First-principles data

rVV10 run on ordered SnS1.25Te0.75 (space group Pm), neutral vacancy on the Sn sublattice (site 2 of 4), 24-atom simulation cell finished: density of states within about 0.4 eV of the Fermi energy = 0.308 states/eV per atom
HSE run on Pd3PtLa4 (space group Pmm2), substitutional In on the Pd site (site 2 of 3), In doping level: 16.7% finished: density of states within about 0.4 eV of the Fermi energy = 0.592 states/eV per atom
r²SCAN run on SrFeN2 (space group P21/c) finished: density of states within about 0.4 eV of the Fermi energy = 0.561 states/eV per atom
HSE run on Bi2Ag5MgSe8 (space group I-4m2), far configuration finished: density of states within about 0.4 eV of the Fermi energy = 0.332 states/eV per atom
r²SCAN run on ScSi (space group P21/m) finished: density of states within about 0.4 eV of the Fermi energy = 0.491 states/eV per atom
MS-B86bl run on IrMoTiZr (space group F-43m) finished: density of states within about 0.4 eV of the Fermi energy = 0.745 states/eV per atom
r²SCAN+SOC run on TiCu6GeSe8 (space group I-4m2), P substituting for Se (next to 3 Cu and 1 Ti), 1 in 16 finished: density of states within about 0.4 eV of the Fermi energy = 0.559 states/eV per atom
DFT-LDA run on Al15Ga12Sr4Si (space group Imm2) finished: density of states within about 0.4 eV of the Fermi energy = 0.295 states/eV per atom
HSE run on BiRh2MgO6 (space group R3), substitutional N on the O site (3-fold site), substitution level 1/24 (remark: doubtful: the cells may differ in a second way, such as a distortion that only some of them made, so their differences needn't come from the stated change) finished: density of states within about 0.4 eV of the Fermi energy = 0.123 states/eV per atom
r²SCAN run on epsilon-FeSi-type NiSi, substitutional Au on the Si site, substitution level 1/16 finished: density of states within about 0.4 eV of the Fermi energy = 0.301 states/eV per atom
vdW-DF-cx run on RuCuAl4 (space group I4/mmm) finished: density of states within about 0.4 eV of the Fermi energy = 0.472 states/eV per atom
r²SCAN+rVV10 run on Mn2MoB4 (space group Immm), neutral vacancy on the B sublattice (9-fold site), 35-atom simulation cell finished: density of states within about 0.4 eV of the Fermi energy = 0.306 states/eV per atom, spin polarisation near the Fermi level = -17.60 %, net magnetic moment of the simulation cell (spin only) = 22.75 μ_B, largest atomic spin magnetic moment = 2.673 μ_B
vdW-DF3-opt1 run on AuAl (space group Pnma), Tl substituting for Al, 25% Tl finished: density of states within about 0.4 eV of the Fermi energy = 0.271 states/eV per atom
HSE run on Ga2Pd2LaBa (space group P-3m1), substitutional Co on the Pd site, substitution level 1/8 finished: density of states within about 0.4 eV of the Fermi energy = 0.650 states/eV per atom
GGA-PBEsol run on MgLa2Si2 (space group P4/mbm), neutral La vacancy, 30-atom cell finished: density of states within about 0.4 eV of the Fermi energy = 0.579 states/eV per atom
GGA-PBEsol run on Cu3Sc2 (space group I4/mmm) finished: density of states within about 0.4 eV of the Fermi energy = 0.636 states/eV per atom, G_VRH = 39.91 GPa, Young's modulus (Voigt–Reuss–Hill average) = 106.5 GPa, C11 = 133.1 GPa, C12 = 101.9 GPa, C13 = 87.39 GPa
HISS run on SnGa2Y5 (space group Fmmm), neutral vacancy on the Ga sublattice, 32-atom simulation cell finished: density of states within about 0.4 eV of the Fermi energy = 0.664 states/eV per atom
r²SCAN run on Nb2NiS4Te2 (space group C2/m) finished: density of states within about 0.4 eV of the Fermi energy = 0.227 states/eV per atom
GGA-PBEsol run on TiO (space group P-62m), Zn substituting for Ti (6-fold site), 1 in 18 finished: density of states within about 0.4 eV of the Fermi energy = 0.187 states/eV per atom
HSE run on Al6Cu3Ag (space group P3m1), substitutional Zn on the Cu site (site 1 of 3), substitution level 1/12 finished: density of states within about 0.4 eV of the Fermi energy = 0.239 states/eV per atom
HSE run on MnPt2Sn4 (space group R-3m), Co substituting for Pt, 1 in 8 finished: density of states within about 0.4 eV of the Fermi energy = 0.299 states/eV per atom, spin polarisation near the Fermi level = 0.63 %, net magnetic moment of the simulation cell (spin only) = 16.59 μ_B, largest atomic spin magnetic moment = 4.286 μ_B
HSE run on PdPtZrMg (space group F-43m), neutral Pd-on-Zr antisite, 32-atom simulation cell finished: density of states within about 0.4 eV of the Fermi energy = 0.466 states/eV per atom
GGA-PBEsol run on FeSi (space group Pm-3m) finished: density of states within about 0.4 eV of the Fermi energy = 0.498 states/eV per atom
GGA-PBEsol run on Ru (space group Fm-3m), substitutional Cu, substitution level 1/27 finished: density of states within about 0.4 eV of the Fermi energy = 0.994 states/eV per atom
GGA-PBEsol run on AuCa2Sr (space group P4mm), neutral Au-on-Ca antisite (next to 4 Au, 8 Ca and 1 Sr), 32-atom simulation cell finished: density of states within about 0.4 eV of the Fermi energy = 0.873 states/eV per atom
r²SCAN run on GaTa2C (space group R3m), substitutional Zn on the Ga site, Zn doping level: 14.3% finished: density of states within about 0.4 eV of the Fermi energy = 0.301 states/eV per atom
r²SCAN run on Cr2ZnTe4 (space group Fd-3m) finished: density of states within about 0.4 eV of the Fermi energy = 0.140 states/eV per atom, spin polarisation near the Fermi level = 76.29 %, largest atomic spin magnetic moment = 3.258 μ_B
DFT-LDA run on Nb3B2 (space group P4/mbm) finished: density of states within about 0.4 eV of the Fermi energy = 0.333 states/eV per atom
optB88-vdW run on SrPd12 (space group Immm) finished: density of states within about 0.4 eV of the Fermi energy = 1.391 states/eV per atom
r²SCAN+SOC run on Nb3Rh (space group Pm-3n), Mo substituting for Nb, 1 in 24 finished: density of states within about 0.4 eV of the Fermi energy = 0.846 states/eV per atom
GGA-PBEsol run on Zn2Cu7 (space group P-62m) finished: density of states within about 0.4 eV of the Fermi energy = 0.285 states/eV per atom
OFR2 run on HfZrTaS6 (space group P3m1) finished: density of states within about 0.4 eV of the Fermi energy = 0.274 states/eV per atom